Computed values

| Compound | Symmetry | Theory | Result |
|---|---|---|---|
| Na3TlPa2Te6 | C2/m | r2SCAN+rVV10 | electrons per atom (filled shells, Tl 6s) 1.9; band centre from the valence band top (filled shells, Tl 6s) -4.45 eV; electrons per atom (filled shells, Tl 6p) 1.2; electrons per atom (filled shells, Pa 6d) 2.5; electrons per atom (filled shells, Pa 5f) 1.8; band centre from the valence band top (filled shells, Pa 5f) -0.67 eV |
| Ta4W3Mo | Pmmm | r2SCAN | electrons per atom (filled shells, Ta 5d) 4.0; band centre from the Fermi level (filled shells, Ta 5d) -2.09 eV; electrons per atom (filled shells, W 5d) 5.0; band centre from the Fermi level (filled shells, W 5d) -2.02 eV; electrons per atom (filled shells, Mo 4d) 5.3; band centre from the Fermi level (filled shells, Mo 4d) -1.95 eV |